one-shot HSE06 on r²SCAN+rVV10 orbitals and geometries gives a freestanding (001)-oriented ZrO2 thin film 2 cation layers thick, cut from the ferroelectric orthorhombic Pca2_1 phase (bulk P ∥ c, 1×2 cell, 1 × (O²⁻ addition at the +P face, O²⁻ removal at the −P face) per 53 Å² cell, ±P as cut) (remark: not checked against measurements) a total energy of the corresponding bulk phase relative to the bulk m-phase (P21/c) of 62.4 meV per cation.
PBEsol on r²SCAN+rVV10 geometries predicts that a freestanding (001)-oriented HfO2 thin film 6 cation layers thick, cut from the ferroelectric orthorhombic Pca2_1 phase (polar axis: c, cell area: 26 Å², H2O uptake: 2 per face per cell, face labels: as-cut polarization) (remark: not checked against measurements) has a total energy of the corresponding bulk phase relative to the bulk m-phase (P21/c) of 60.0 meV per cation.